crystal & system & method & remark & shortest N(adsorbate)-Ti(surface) bond length [angstrom] \\
\hline
HNMe2 adsorbed on TiN(111), with a full layer of O in the places of the next N & associative (non-dissociative) adsorption at 1.08 nm⁻² & rev-vdW-DF2 & an idealized termination; a bond of the surface opens & 2.15 \\